When *MoOCl4 → *MoCl4 + *O on Mo(321) predosed with aluminum to 5.4 atoms nm⁻² (surface cell area 1.11 nm²) is calculated with harmonic transition-state theory on optB88-vdW//rev-vdW-DF2 (remark: the same calculation in rev-vdW-DF2 missed its lab check on clean surfaces' barriers; an adsorbed state may be short-lived; it may split as it lands; may be too fast, as any rise to the separated fragments isn't counted), the log10 of the forward rate constant in s⁻¹ (200 °C) is 9.0, the log10 of the forward rate constant in s⁻¹ (300 °C) is 9.6 and the log10 of the forward rate constant in s⁻¹ (400 °C) is 10.0.

When *CH3CH(CH3)OH → *CH3CH(CH3)O + *H on Ru(0001) predosed with fluorine to 11.8 atoms nm⁻² (surface cell area 1.02 nm²) is calculated with harmonic transition-state theory on RPBE//rev-vdW-DF2 (remark: may be too fast, as any rise to the separated fragments isn't counted), the log10 of the forward rate constant in s⁻¹ (200 °C) is -8.2, the log10 of the forward rate constant in s⁻¹ (300 °C) is -4.4, the log10 of the forward rate constant in s⁻¹ (400 °C) is -1.7 and the log10 of the reaction probability per collision from the gas (300 °C, if the layer doesn't block it) is -19.1.

We ran harmonic transition-state theory on r²SCAN+rVV10//rev-vdW-DF2 on the surface reaction CHCHCCHCHCHC_ads → CCHCHCHC_ads + C2H2_ads over Rh(100) (remark: the same calculation in rev-vdW-DF2 missed its lab check on barriers) and found that its log10 of the forward rate constant in s⁻¹ (200 °C) is 1.5, its log10 of the forward rate constant in s⁻¹ (300 °C) is 3.6, its log10 of the forward rate constant in s⁻¹ (400 °C) is 5.0 and its log10 of the backward rate constant in s⁻¹ (300 °C, per site at unit coverages) is -0.3.

When the reaction Ni(dmap)2* → Ni(dmap)* + dmap* on Al/Ni-terminated NiAl(110) precovered with 1.8 CH3CH(CH2)CH3 per nm² (1.64 nm² cell, dmap: 1-dimethylamino-2-propoxide) is calculated with harmonic transition-state theory on RPBE//rev-vdW-DF2 (remark: the path may rise further; only an estimate, as no saddle converged; may be too fast, as any rise to the separated fragments isn't counted; DFT didn't follow the whole path), the log10 of the forward rate constant in s⁻¹ (200 °C) is 10.7, the log10 of the forward rate constant in s⁻¹ (300 °C) is 11.2 and the log10 of the forward rate constant in s⁻¹ (400 °C) is 11.5.

When I transfer from adsorbed SiCl3I to the Ni/Si-terminated NiSi(010) surface (unit cell with b < a < c) to give SiCl3* and I* is calculated with harmonic transition-state theory on RPBE//rev-vdW-DF2 (remark: the reactant is unbound in this method, so this means little), the log10 of the forward rate constant in s⁻¹ (200 °C) is 6.8, the log10 of the forward rate constant in s⁻¹ (300 °C) is 7.8 and the log10 of the forward rate constant in s⁻¹ (400 °C) is 8.5.

When the reaction Al(N(CH3)2)2(Me-amd)* → Al(N(CH3)2)2* + Me-amd* on Al/Cu-terminated θ-CuAl2(101) (Me-amd: N,N'-dimethylacetamidinate) is calculated with harmonic transition-state theory on r²SCAN+rVV10//rev-vdW-DF2 (remark: the same calculation in rev-vdW-DF2 missed its lab check on barriers; the surface itself rearranges), the log10 of the forward rate constant in s⁻¹ (200 °C) is 8.0, the log10 of the forward rate constant in s⁻¹ (300 °C) is 9.2, the log10 of the forward rate constant in s⁻¹ (400 °C) is 10.0, the log10 of the backward rate constant in s⁻¹ (300 °C, per site at unit coverages) is 9.4 and the log10 of the reaction probability per collision from the gas (300 °C) is 0.0.

We ran harmonic transition-state theory on r²SCAN+rVV10//rev-vdW-DF2 on the reaction Al(N(CH3)2)2I* → Al(N(CH3)2)I* + N(CH3)2* on Al/Cu-terminated η2-CuAl(001) (axes b < c < a) (remark: the same calculation in rev-vdW-DF2 missed its lab check on barriers; the barrier may be too low, as DFT didn't follow the whole path) and found that its log10 of the forward rate constant in s⁻¹ (200 °C) is 2.5, its log10 of the forward rate constant in s⁻¹ (300 °C) is 4.5, its log10 of the forward rate constant in s⁻¹ (400 °C) is 5.9, its log10 of the backward rate constant in s⁻¹ (300 °C, per site at unit coverages) is 6.8 and its log10 of the reaction probability per collision from the gas (300 °C) is 0.0.

We ran harmonic transition-state theory on RPBE//rev-vdW-DF2 on the elementary step SiH3CH3* → CH3* + SiH3* over the Si termination of CoSi2(111) covered by an additional 16.1 Si atoms per nm² (surface cell area 1.12 nm²) (remark: the reactant is unbound in this method, so this means little) and found that its log10 of the forward rate constant in s⁻¹ (200 °C) is -7.1, its log10 of the forward rate constant in s⁻¹ (300 °C) is -4.0 and its log10 of the forward rate constant in s⁻¹ (400 °C) is -1.8.